compound  symmetry  system  method  remark  distance between the Nb-Nb neighbours that the load stretches most (at 17.5% shear strain) [Å]  distance between the Nb-Nb neighbours that the load stretches most (at 21% shear strain) [Å]  distance between the Nb-Nb neighbours that the load stretches most (at 22.8% shear strain) [Å]  distance between the Nb-Nb neighbours that the load stretches most (at 24.5% shear strain) [Å]
niobium (Nb)  Im-3m, #229  pure shear stress on the (123) plane in the [-1-11] direction  r2SCAN meta-GGA  the structure may change to another form before the highest stress  3.545  3.613  3.648  3.684